Simulation summary

[DFT-PBE] rhombohedral La₂IrAgSb₂(11-20) surface (space group R3m, No. 160), 4.7 Å slab: average nearest-neighbor distance ⟨dNN⟩ = 2.772 Å, slab thickness d between the centres of the outermost atoms = 3.691 Å, shortest interatomic distance = 2.642 Å
[DFT (LDA)] tetragonal HfZrC₂(110) surface (space group P4/mmm, No. 123), 6.9 Å slab: average nearest-neighbor distance ⟨dNN⟩ = 2.249 Å, slab thickness d between the centres of the outermost atoms = 4.574 Å, shortest interatomic distance = 2.203 Å
[r2SCAN+rVV10] orthorhombic C (space group Fmmm, No. 69), two-dimensional structure, 1L nanosheet: average nearest-neighbor distance ⟨dNN⟩ = 1.419 Å, thickness d from the bottommost to the topmost atom = 0.000 Å, a = 2.458 Å
[PBE+D3(BJ)] rhombohedral Sb₂SeTe₂ (space group R3m, No. 160), two-dimensional structure, 3-layer stack: average nearest-neighbor distance ⟨dNN⟩ = 2.948 Å, thickness d from the bottommost to the topmost atom = 26.75 Å, mean interlayer d-spacing = 9.757 Å
[DFT-PBE] BaNi2P2 (space group I4/mmm), (100) surface, 7.9 Å film: average nearest-neighbor distance ⟨dNN⟩ = 2.424 Å, slab thickness d between the centres of the outermost atoms = 6.202 Å, shortest interatomic distance = 2.165 Å
[DFT-PBEsol] VNbC2 (space group P-6m2), (11-20) surface, 8.8 Å film: average nearest-neighbor distance ⟨dNN⟩ = 2.034 Å, slab thickness d between the centres of the outermost atoms = 7.413 Å, shortest interatomic distance = 1.917 Å
[DFT (LDA)] InSb-I(110) surface, 13.7 Å slab: average nearest-neighbor distance ⟨dNN⟩ = 2.783 Å, slab thickness d between the centres of the outermost atoms = 11.99 Å, shortest interatomic distance = 2.769 Å
[DFT-PBE] monoclinic CoAl₆(100) surface (space group C2/m, No. 12), 12.9 Å slab: average nearest-neighbor distance ⟨dNN⟩ = 2.512 Å, slab thickness d between the centres of the outermost atoms = 12.56 Å, shortest interatomic distance = 2.395 Å
[DFT-PBE] orthorhombic Al₃PN₂(110) surface (space group Cmc2₁, No. 36), 15.1 Å slab: average nearest-neighbor distance ⟨dNN⟩ = 1.975 Å, slab thickness d between the centres of the outermost atoms = 14.23 Å, shortest interatomic distance = 1.807 Å
[DFT-PBE] Cu, (001) film, about 11 Å thick, with Pt for the outermost Cu: average nearest-neighbor distance ⟨dNN⟩ = 2.573 Å, thickness d from the bottommost to the topmost atom = 9.394 Å, substituent–host nearest-neighbor distance in the film = 2.685 Å
[DFT-PBEsol] Zr3CN, (0001) film, about 10 Å thick, with B for the outermost C: average nearest-neighbor distance ⟨dNN⟩ = 2.226 Å, thickness d from the bottommost to the topmost atom = 9.674 Å, substituent–host nearest-neighbor distance in the film = 2.246 Å
[DFT (LDA)] CsCl-type CoAl(110) surface, 9.9 Å slab: average nearest-neighbor distance ⟨dNN⟩ = 2.389 Å, slab thickness d between the centres of the outermost atoms = 8.138 Å, shortest interatomic distance = 2.344 Å
[DFT-PBEsol] HfTiCu2Ge2 (space group I4mm), (100) surface, 5.5 Å film: average nearest-neighbor distance ⟨dNN⟩ = 2.517 Å, slab thickness d between the centres of the outermost atoms = 3.975 Å, shortest interatomic distance = 2.463 Å
[rev-vdW-DF2] monoclinic CoNiBr₄ (space group C2/m, No. 12), two-dimensional structure, 1L nanosheet: average nearest-neighbor distance ⟨dNN⟩ = 2.536 Å, thickness d from the bottommost to the topmost atom = 2.897 Å, a = 3.605 Å, lattice parameter b = 6.356 Å
[DFT-PBE] CuZnAl4 (space group I422), (100) surface, 12.4 Å film: average nearest-neighbor distance ⟨dNN⟩ = 2.542 Å, slab thickness d between the centres of the outermost atoms = 10.72 Å, shortest interatomic distance = 2.463 Å
[rev-vdW-DF2] monoclinic Fe₂VSe₄ (space group C2/m, No. 12), two-dimensional structure, 1L nanosheet: average nearest-neighbor distance ⟨dNN⟩ = 2.457 Å, thickness d from the bottommost to the topmost atom = 3.309 Å, a = 3.300 Å, lattice parameter b = 12.58 Å